First-principles data

1. ZnAlPTe [R3m]: DFT-PBEsol lowest optical phonon at the zone centre (negative if imaginary) 66.06 cm⁻¹
2. PtAg3 [Pm-3m], uniaxial strain ∥ [001]: +2%: HISS density of states within about 0.2 eV of the Fermi level 0.231 states/eV per atom, mean Fermi velocity 12.03 10⁵ m/s, energy relative to the unstrained cell 1.043 meV/atom, uniaxial stress, positive in tension 1.330 GPa
3. Mn6N [P-31m]: hybrid DFT (HSE06) (remark: without LO-TO splitting) top optical phonon 661 cm-1
4. TiRh5 [Cmmm], -2% uniaxial strain along [001]: PET-MAD-S 1.6 (machine-learned potential) volume 13.9 Å³/atom
5. MoCuAl2 [P4/mmm]: DFT (r2SCAN) volume 13.9 Å³/atom
6. Ni2AuZn [Cmmm]: DFT (r2SCAN) (remark: without LO-TO splitting) top optical phonon 261 cm-1
7. RbWF6 [R-3]: DFT (r2SCAN) volume 16.0 Å³/atom
8. DyMn2O6 [P-31m]: DFT (r2SCAN) (remark: not the ground state) volume 11.1 Å³/atom
9. NaTaOCl4 [C2]: HSE06+D3(BJ) lowest optical phonon at the zone centre (negative if imaginary) 19.64 cm⁻¹
10. MnP-type NiSi, -1% biaxial strain parallel to (100): DFT (r2SCAN) longest distance from Si to its first shell of neighbours 2.633 Å, strain normal to the (100) plane 0.788 %
11. Zr3Pd4P4 [I-42m]: rev-vdW-DF2 density of states within about 0.4 eV of the Fermi level 0.319 states/eV per atom
12. MgZn6Se6Te [R3m]: PET-OMat-S+D3(BJ) (machine-learned potential) lowest optical phonon at the zone centre (negative if imaginary) 23.10 cm⁻¹, mean lattice thermal conductivity at 300 K 6.680 W/(m K), lattice thermal conductivity across the c axis at 300 K 7.326 W/(m K), lattice thermal conductivity along the c axis at 300 K 5.387 W/(m K), mean lattice thermal conductivity at 300 K with a single isotope of each element 6.923 W/(m K)